Within r2SCAN shifted to the HSE06 gap, K2PtCl6-type K2SiH6 is found to have an onset of direct absorption at 10 per μm of 6.01 eV, a direct absorption at 589 nm of 0.00 per μm and an efficiency of an ideal solar cell 0.5 μm thick by direct absorption of 0.1 %.

Within r2SCAN, K3NpV2S6 in C2/m is found to have a states at Fermi level with spin-orbit coupling of 0.57 per eV per atom.